compound & symmetry & case & functional & result \\
\hline
LiBaAgGeS4 & P-421m & - & r²SCAN+rVV10 & mean atomic volume 23 Å^3/atom \\
SrNi7Al8 & R3m & compare: mixture & RPBE & V_0 (RPBE) 15.11 Å^3/atom; RPBE formation energy -0.543 eV atom⁻¹ \\
SbP6 & C2/m & - & r²SCAN+rVV10 & bulk modulus B_0 34 GPa \\
LiBiO2(OH)2 & C2/m & - & r²SCAN+rVV10 & shear modulus of elasticity 27 GPa; Young's modulus 69 GPa \\
Zr2Ti3N6 & C2/m & - & DFT (PBEsol) & mean atomic volume 11 Å^3/atom \\
NaCu2O4 (10-1) & P2/c & - & r2SCAN meta-GGA & surface energy per unit area 0.2 J/m^2 \\
RbK3Cu12Se8 & R-3m & vacant selenium site & the study of a defect in HSE06 (on r²SCAN's structures) & ΔE between deepest V_anion level and nearest band edge (HSE06) 0.12 eV; depth of the defect donor level from the conduction band edge (HSE06 hybrid functional) 1.91 eV \\
V17Si40 & P1 & - & r2SCAN meta-GGA & volumetric mass density 4.46 g/cm3; E_compound − E_competing phases 78 meV/atom; E_coh per atom 5.01 eV atom⁻¹; DOS at the Fermi level 0.51 per eV per atom \\
SrHf(BO3)2 & R-3 & - & HSE06 hybrid DFT & calculated E_gap 7.1 eV \\
La3ThW6O24 & P1 & - & HSEsol & calculated E_gap 2.2 eV \\
V3B4S & P-6m2 & - & r2SCAN meta-GGA & shear modulus of elasticity 209 GPa; Young's modulus 493 GPa \\
Pb2Sc5Zr2N6 (0001) & P63/mmc & - & r²SCAN+rVV10 & surface energy per unit area 0.5 J/m^2 \\